| Compound | Symmetry | Case | Method | Remark | Result |
|---|---|---|---|---|---|
| CsAg3O2 | P-3m1 | (0001) biaxial strain, ε = +1.6% | DFT-PBE | - | volume per atom 28 Å³/atom |
| InSbS2 | P-6m2 | - | DFT-PBE | doubtful: it includes the strain energy of another functional's geometry | ΔH_f 0.0 eV/atom |